DFT results

GeO₂, (001)-oriented slab, about 9 Å thick, with Se for the outermost O by DFT (PBE) -> average nearest-neighbor distance ⟨dNN⟩ 1.835 Å, height difference Δz between the highest and lowest atoms 10.27 Å, shortest interatomic distance between a substituted site and the remainder of the film 2.171 Å